First-principles data

formula & symmetry & method & remark & highest Γ-point phonon frequency [cm⁻¹] \\
\hline
ZnSiO$_{3}$ & No. 161 & PBEsol & without LO-TO splitting & 813 \\